Computed values

crystal & case & method & remark & QTAIM charge of the molecule [e] & intramolecular bond distance [Å] & largest atomic displacement u$_{max}$ (glass atoms only) [Å] & glass strain energy [eV] \\
\hline
densified amorphous SiO2 & one N2 molecule, at one cell's bottleneck, in a ring of 9 Si and 9 O atoms, centred 2.12 Å from the nearest atom of the undisturbed glass, closest contact N to O 2.42 Å, at the transition state & r2SCAN+rVV10 & the glass is a bond-switching model & -0.05 & 1.111 & 0.38 & 0.72 \\